Computed values

When Sr2PtAlO6 (P-1) is calculated with r²SCAN, the average QTAIM charge of Sr is 1.63 e, the average QTAIM charge of Pt is 1.82 e, the average QTAIM charge of Al is 2.61 e and the average QTAIM charge of O is -1.28 e. When Al₂SbY₆ (Immm) is calculated with r²SCAN, the average QTAIM charge of Y is 1.06 e, the average QTAIM charge of Al is -2.08 e and the average QTAIM charge of Sb is -2.18 e. When CaCs₄F₁₂Ni₃ (R3̄m) is calculated with r²SCAN+U, the average QTAIM charge of Cs is 0.92 e, the average QTAIM charge of Ca is 1.68 e, the average QTAIM charge of Ni is 1.46 e and the average QTAIM charge of F is -0.81 e. When IrPd₂Y₄ (R3̄m) is calculated with r²SCAN, the average QTAIM charge of Y is 1.58 e, the average QTAIM charge of Ir is -2.22 e and the average QTAIM charge of Pd is -2.05 e. We ran r²SCAN on Al₂MnZr (Cmcm) and found that its average QTAIM charge of Zr is 1.32 e, its average QTAIM charge of Mn is -1.45 e and its average QTAIM charge of Al is 0.07 e. We ran r²SCAN on Hf₈NiTe₆ (Pmmn) and found that its average QTAIM charge of Ni is -2.16 e, its average QTAIM charge of Hf is 1.13 e and its average QTAIM charge of Te is -1.15 e. When AuLa₂Sb (Cmcm) is calculated with r²SCAN+rVV10, the average QTAIM charge of La is 1.52 e, the average QTAIM charge of Au is -1.43 e and the average QTAIM charge of Sb is -1.61 e. When KPbSe₄Ta (P2₁/m) is calculated with r²SCAN+rVV10, the average QTAIM charge of K is 0.84 e, the average QTAIM charge of Pb is 1.03 e, the average QTAIM charge of Ta is 1.81 e and the average QTAIM charge of Se is -0.92 e. We ran r²SCAN on CdGd₂In₂LaMg₃ (Amm2) and found that its average QTAIM charge of La is 1.26 e, its average QTAIM charge of Gd is 1.32 e, its average QTAIM charge of Mg is 1.24 e, its average QTAIM charge of Cd is -2.84 e and its average QTAIM charge of In is -2.38 e. When Fe2NiPt (Pmmm) is calculated with r²SCAN, the average QTAIM charge of Fe is 0.55 e, the average QTAIM charge of Ni is -0.18 e and the average QTAIM charge of Pt is -0.92 e. When YSc5As6 (C2/m) is calculated with r²SCAN, the average QTAIM charge of Y is 1.79 e, the average QTAIM charge of Sc is 1.68 e and the average QTAIM charge of As is -1.70 e. We ran r²SCAN+rVV10 on LaAcIn2Se4 (P2/m) and found that its average QTAIM charge of La is 1.83 e, its average QTAIM charge of In is 0.61 e, its average QTAIM charge of Ac is 1.97 e and its average QTAIM charge of Se is -1.25 e.